{"compound": "ThB2O5", "space_group": "C2/c, #15", "method": "DFT-HSE06", "computed lowest direct bandgap [eV]": 7.02, "computed fundamental gap including spin–orbit effects [eV]": 6.85, "computed minimum direct band gap with spin-orbit coupling [eV]": 6.85}
{"compound": "BaPdF6", "space_group": "R-3", "method": "DFT-HSE06", "computed lowest direct bandgap [eV]": 4.54, "computed fundamental gap including spin–orbit effects [eV]": 4.44}
{"compound": "CaMgIn4S8", "space_group": "R3m, #160", "method": "DFT-HSE06", "computed lowest direct bandgap [eV]": 1.52, "computed fundamental gap including spin–orbit effects [eV]": 1.52}
{"compound": "Fr2RuO2F4", "space_group": "C2/m", "method": "DFT-HSE06", "computed lowest direct bandgap [eV]": 3.08, "computed fundamental gap including spin–orbit effects [eV]": 3.02, "computed minimum direct band gap with spin-orbit coupling [eV]": 3.06}
{"compound": "SrLaPS", "space_group": "R3m, #160", "method": "DFT-HSE06", "computed lowest direct bandgap [eV]": 1.76, "computed fundamental gap including spin–orbit effects [eV]": 1.48}
{"compound": "Fr5CuO2Te", "space_group": "P4/mmm, #123", "method": "DFT-HSE06", "computed lowest direct bandgap [eV]": 1.50, "computed fundamental gap including spin–orbit effects [eV]": 1.49, "computed minimum direct band gap with spin-orbit coupling [eV]": 1.51}
{"compound": "CaZnMn(AsO4)2(OH)·H2O", "space_group": "P1, #1", "method": "DFT-HSE06", "computed lowest direct bandgap [eV]": 3.53}
{"compound": "C14H16O5", "space_group": "P-1, #2", "method": "r2SCAN+rVV10", "computed lowest direct bandgap [eV]": 3.24}
{"compound": "CuCo3(PO4)4", "space_group": "Pm, #6", "method": "DFT-HSE06", "computed lowest direct bandgap [eV]": 1.67}
{"compound": "Ba6PdAs2N", "space_group": "P21/c, #14", "method": "DFT-HSE06", "computed lowest direct bandgap [eV]": 0.11}
{"compound": "MnH2P3O10·2H2O", "space_group": "P2/c, #13", "method": "DFT-HSE06", "computed lowest direct bandgap [eV]": 3.58}
{"compound": "RaSrPb2O6", "space_group": "Pmc21, #26", "method": "DFT-HSE06", "computed lowest direct bandgap [eV]": 0.88, "computed fundamental gap including spin–orbit effects [eV]": 0.86, "computed minimum direct band gap with spin-orbit coupling [eV]": 0.86}
{"compound": "LuNiF6", "space_group": "C2/m", "method": "DFT-HSE06", "computed lowest direct bandgap [eV]": 3.00}
{"compound": "C20H10ClFN2O", "space_group": "P-1, #2", "method": "r2SCAN+rVV10", "computed lowest direct bandgap [eV]": 1.58}
{"compound": "VH2Cl6", "space_group": "C2, #5", "method": "r2SCAN+U+rVV10", "computed lowest direct bandgap [eV]": 0.89}
{"compound": "Ca3Bi2", "space_group": "P-3m1, #164", "method": "DFT-HSE06", "computed lowest direct bandgap [eV]": 1.01, "computed fundamental gap including spin–orbit effects [eV]": 0.75, "computed minimum direct band gap with spin-orbit coupling [eV]": 0.75}
{"compound": "Na3AuS2", "space_group": "R-3c", "method": "DFT-HSE06", "computed lowest direct bandgap [eV]": 3.97, "computed fundamental gap including spin–orbit effects [eV]": 3.43, "computed minimum direct band gap with spin-orbit coupling [eV]": 3.87}
{"compound": "C2H6AlF4N5", "space_group": "Fdd2, #43", "method": "DFT-HSE06", "computed lowest direct bandgap [eV]": 5.79, "computed fundamental gap including spin–orbit effects [eV]": 5.72}
{"compound": "Rb2MnSc2S6", "space_group": "C2/m, #12", "method": "DFT-r2SCAN", "computed lowest direct bandgap [eV]": 1.05}
{"compound": "(NH4)2CuF4·2H2O", "space_group": "C2/c, #15", "method": "DFT-HSE06", "computed lowest direct bandgap [eV]": 4.97}
{"compound": "Tl3La2CeTe6", "space_group": "C2/m, #12", "method": "DFT-HSE06", "computed lowest direct bandgap [eV]": 2.11}
{"compound": "BaLaAuSe3", "space_group": "P21/m, #11", "method": "r2SCAN+rVV10", "computed lowest direct bandgap [eV]": 0.99, "computed fundamental gap including spin–orbit effects [eV]": 0.94}
{"compound": "Rb2GeW3O12", "space_group": "C2", "method": "DFT-HSE06", "computed lowest direct bandgap [eV]": 4.29, "computed fundamental gap including spin–orbit effects [eV]": 4.19, "computed minimum direct band gap with spin-orbit coupling [eV]": 4.26}
{"compound": "C8H4Br6", "space_group": "C2/c, #15", "method": "r2SCAN+rVV10", "computed lowest direct bandgap [eV]": 3.25}